Q: What does r2SCAN (on a learned potential's structures, which DFT didn't relax again where its forces were small, with any size correction from that potential's own relaxations) give for MoYN₃ in C2/c, no. 15?
A: The copper interstitial migration energy along the most favorable pathway is 0.79 eV.